Calculated properties

Formula; Space group; Functional; Net moment [μB per atom]
BaCdO2; #62; GGA-PBE; 0.00
LiBO2; Pmc21; HSE; 0.00
Gd2Ru3Os2Ga9; #139; r²SCAN; 0.00
CaBe2As2; P-3m1; r²SCAN; 0.00
NaLi2BN2; #139; r2SCAN+rVV10; 0.00
CsAuThTe3; #63; r2SCAN+rVV10; 0.00
Ag2TiSe3; Fmm2; HSE06+D3; 0.00
cubic Laves phase lanthanum dialuminide; #227; r²SCAN; 0.00
NaOs2Si2; #139; r2SCAN+rVV10; 0.00
NiMn2(BO3)2; #34; r2SCAN+U; 0.18
YTe (yttrium monotelluride); #63; GGA-PBE; 0.00
Mg(CN)2; #215; GGA-PBE; 0.00
K4ZnAs2; #166; r²SCAN; 0.00
HgMnWBr7; C2; r2SCAN+U+rVV10; 0.00
ScTa2C3; #139; GGA-PBEsol; 0.00
BaCaIrH5; #12; r²SCAN; 0.00
Sc2CdC; #194; r²SCAN; 0.18
NbSeBr; P-1; r²SCAN; 0.00
CuAuF6; R-3; r²SCAN; 0.00
GdReO4I2; #119; r²SCAN; 0.00
LiSr2AlS4; P21; GGA-PBE; 0.00
K2BaOsO6; #14; GGA-PBE; 0.00
Li3AgGe; #194; r2SCAN+rVV10; 0.00
hcp technetium; #194; r²SCAN; 0.00
γ-TiCu; #129; r²SCAN; 0.00
NaCuFe2S4; #8; r2SCAN+rVV10; 0.00
KNb3O6; #71; r²SCAN; 0.00
Tl7Cu2F11; Amm2; r²SCAN; 0.00
Cs2VI2Cl3; Cmmm; r2SCAN+U+rVV10; 0.00
Ra2BiI; #166; r2SCAN+rVV10; 0.00
α-silver vanadium trioxide; #15; r2SCAN+rVV10; 0.00
RhIrSi; #62; r²SCAN; 0.00